{"compound": "PdAuAgIn (100) surface", "space_group": "I4̄m2", "system": "10.4 Å film", "method": "rVV10", "remark": "doubtful", "density of states within about 0.2 eV of the Fermi level [states/eV per atom]": 0.386}
{"compound": "ScTi₂Ga₄ (101) surface", "space_group": "I4/mmm", "system": "16.6 Å film", "method": "r2SCAN+SOC", "density of states within about 0.2 eV of the Fermi level [states/eV per atom]": 0.822}
{"compound": "Cu₃Ge (copper germanide)", "space_group": "Pm3̄m", "system": "(311) face, 6.6 Å film", "method": "HSE06 hybrid DFT", "density of states within about 0.2 eV of the Fermi level [states/eV per atom]": 0.255}
{"compound": "Ca2Ir2Ga", "space_group": "Immm", "system": "(100) surface, 6.0 Å film", "method": "TM", "remark": "doubtful", "density of states within about 0.2 eV of the Fermi level [states/eV per atom]": 0.722}
{"compound": "YIr4Ga6", "system": "(001) film, about 9 Å thick (on the ordered crystal's own axes)", "method": "mBEEF", "density of states within about 0.2 eV of the Fermi level [states/eV per atom]": 0.517}
{"compound": "Heusler HfNi₂Al (110) surface", "system": "4.3 Å film", "method": "GGA-PBEsol", "density of states within about 0.2 eV of the Fermi level [states/eV per atom]": 0.956}
{"compound": "MoReSe₄", "space_group": "Pmmn", "system": "nanosheet, 2 layers", "method": "HISS", "density of states within about 0.2 eV of the Fermi level [states/eV per atom]": 0.341}
{"compound": "Hf₅RuRh₄", "space_group": "P4/mmm", "method": "HSE06 hybrid DFT", "density of states within about 0.2 eV of the Fermi level [states/eV per atom]": 0.508}
{"compound": "Sc₄HfN₄ (101̄1) surface", "space_group": "R3̄m", "system": "11.0 Å film", "method": "r2SCAN meta-GGA", "density of states within about 0.2 eV of the Fermi level [states/eV per atom]": 0.445}
{"compound": "ZrTi₄Ir (100) surface", "space_group": "C2/m", "system": "16.1 Å film", "method": "HSE03", "density of states within about 0.2 eV of the Fermi level [states/eV per atom]": 0.677}
{"compound": "TaRuCu2", "space_group": "I4/mmm", "system": "(100) surface, 3.6 Å film", "method": "r2SCAN+SOC", "density of states within about 0.2 eV of the Fermi level [states/eV per atom]": 0.642}
{"compound": "IrBiSe (100) surface", "space_group": "P2₁/c", "system": "12.7 Å film", "method": "GGA-PBEsol", "density of states within about 0.2 eV of the Fermi level [states/eV per atom]": 0.255}